galena (lead sulfide), point defect S_Pb×, 32-atom cell, S-rich by DFT (r2SCAN) => E_f 1.76 eV